First-principles data

At the PBEsol level, the band of the Ge-H stretch of GeH bonded to three Si (one mode per cell) at the reacting site after the step SnH4(g) → SnH3* + H* (at neighbouring atoms of two dimers in one row (bare Ge and bare Ge)) on (2×1) reconstruction of clean Si(001) (2.4 nm² cell) (remark: not checked against measurements; the product may have lower forms) shows an infrared intensity per cell for polarization perpendicular to the surface of 15 km/mol. At the PBEsol level, the band of the Zr-O stretch of OH bonded to Zr (mixed with the motion of the slab's own bonds; one mode per cell) at the reacting site after the step Zr-O-H* + HfCl4 → Zr-O-HfCl3* + HCl (earlier: ZrCl4 binds at O-H and loses Cl as HCl, then H2O replaces the grafted group's Cl with OH, releasing HCl (three times)) on low-cristobalite SiO2(101) (single-silanol coverage: 4.9 nm⁻²) (1.6 nm² cell) (remark: not checked against measurements; the product may have lower forms; less sure, as it couples to atoms that were held) shows an infrared intensity per cell for polarization perpendicular to the surface of 0.1 km/mol. According to PBEsol, the band of the Ru-C stretch of CH bonded to two C and Ru (mixed with the Ru-C stretch of C bonded to three C and Ru; one mode per cell) at the reacting site after the step N-H* + Ru(EtCp)(dmpd) → N-Ru(EtCp)* + Hdmpd (dmpd = 2,4-dimethylpentadienyl) on β-Si3N4(0001) surface terminated with 6.0 NH2 and 6.0 NH per nm² (1.5 nm² cell) (remark: not checked against measurements; the product may have lower forms; less sure, as it couples to atoms that were held; rough, from few k-points) has an in-plane IR intensity per cell (x + y) of 2.3 km/mol. According to rev-vdW-DF2, the band of the antisymmetric La-O stretch of O bonded to Hf and three La (one mode per cell) at the reacting site after the step O-H* + O-HfCl3* → (O)2HfCl2* + HCl (earlier: HfCl4 binds at O-H and loses Cl as HCl) on hydroxylated hexagonal La2O3(0001) at a coverage of 10.0 OH per nm² (1.2 nm² cell) (remark: not checked against measurements; one of several forms of this termination; the product may have lower forms) has an infrared intensity per cell for polarization perpendicular to the surface of 4.2 km/mol. According to PBEsol, the band of the torsion of OH bonded to Ga (one mode per cell) at the reacting site before the step O-H* + AlMe3 → O-AlMe2* + CH4 on OH-terminated amorphous InGaZnO4 (6.9 OH nm⁻²) (1.2 nm² cell) (remark: not checked against measurements; one small patch, and a learned potential made the glass; rough, from few k-points) has an in-plane IR intensity per cell (x + y) of 130 km/mol. At the r2SCAN+rVV10 level, the band of the bend of GeH bonded to three Ge (2 modes per cell) beside the reacting site before the step SiH2Cl2(g) → SiHCl2* + H* (at two bonded surface atoms (bare Ge and bare Ge)) on otherwise H-covered Ge(110) (1.4 nm² cell) (remark: not checked against measurements) shows an infrared intensity per cell for polarization perpendicular to the surface of 1.5 km/mol. According to rev-vdW-DF2, the band of the rock of SiH3 bonded to C (mixed with the motion of the slab's own bonds; the lower in wavenumber of 2 such; one mode per cell) at the reacting site after the step SiH4(g) → SiH3* + H* (at two bonded surface atoms (bare Si and bare C)) on H-terminated 4H-SiC(11-20) (apart from the reaction site) (1.1 nm² cell) (remark: not checked against measurements; the product may have lower forms; less sure, as it couples to atoms that were held) has an infrared intensity per cell for polarization perpendicular to the surface of 0.7 km/mol. According to r2SCAN+rVV10, the band of the symmetric Mo-C stretch of C bonded to three Mo, O and W (mixed with the symmetric Mo-O stretch of O bonded to C and three Mo; the lower in wavenumber of 2 such; one mode per cell) at the reacting site after the step W(CO)6 → W(CO)5* + CO* on bare Mo(110) (1.1 nm² cell) (remark: not checked against measurements; the product may have lower forms) has an infrared intensity per cell for polarization perpendicular to the surface of 0.0 km/mol. According to rev-vdW-DF2, the band of the O-H stretch of hydrogen-bonded OH bonded to two Al (the lower in wavenumber of 2 such; one mode per cell) at the reacting site after the step O-H* + HfCl4 → O-HfCl3* + HCl on OH-terminated amorphous Al2O3 (7.2 OH nm⁻²) (1.1 nm² cell) (remark: not checked against measurements; one small patch, and a learned potential made the glass; other bonds also changed, which the equation doesn't show; the product may have lower forms) has an infrared intensity per cell for polarization perpendicular to the surface of 0.2 km/mol. At the r2SCAN+rVV10 level, the band of the antisymmetric Co-C stretch of CH bonded to two C and Co (2 modes per cell) at the reacting site after the step CoCp(CO)2 → Co(C5H5)(CO)* + CO* on clean Ir(111) surface (1.0 nm² cell) (remark: not checked against measurements; the product may have lower forms) shows an infrared intensity per cell for polarization perpendicular to the surface of 1.0 km/mol. According to rev-vdW-DF2, the band of the antisymmetric C-H stretch of CH2 bonded to C and S (mixed with the antisymmetric C-H stretch of CH3 bonded to C; one mode per cell) at the reacting site after the step EtSH → SEt* + H* (EtSH dissociates at a bond to H) on clean W(110) surface (1.1 nm² cell) (remark: not checked against measurements; the product may have lower forms) has an infrared intensity per cell for polarization perpendicular to the surface of 0.3 km/mol. At the rev-vdW-DF2 level, the band of the Hf-O stretch of OH bonded to Hf and Zn (one mode per cell) at the reacting site after the step O-H* + ZnEt2 → O-ZnEt* + C2H6 on OH-covered monoclinic HfO2(-111) (2.3 terminal OH nm⁻², 2.3 bridging OH nm⁻²) (1.3 nm² cell) (remark: not checked against measurements; the product may have lower forms) shows an infrared intensity per cell for polarization perpendicular to the surface of 19 km/mol. According to PBEsol, the band of the bend of SiH bonded to two Ge and Si (2 modes per cell) at the reacting site before the step Si-H* + MoO2Cl2 → Si-MoO2Cl* + HCl on H-saturated Si0.5Ge0.5(100)-(2×1) with one H per dimerized surface atom (1.2 nm² cell) (remark: not checked against measurements; one random arrangement of the alloy) has an infrared intensity per cell for polarization perpendicular to the surface of 0.2 km/mol. According to PBEsol, the band of the Mo-O stretch of O bonded to Mo (one mode per cell) at the reacting site after the step MoO2Cl2 → MoO2Cl* + Cl* on p(2×2)-O on Ru(0001) at a quarter monolayer in hcp hollows (1.0 nm² cell) (remark: not checked against measurements; the product may have lower forms) has an infrared intensity per cell for polarization perpendicular to the surface of 100 km/mol.